Calculated properties

1. Sc2PtPd [Fm-3m], (110) surface, 11.5 Å film: r2SCAN+SOC (remark: doubtful: it includes the strain energy of another functional's geometry) specific surface energy 1.3 J m⁻²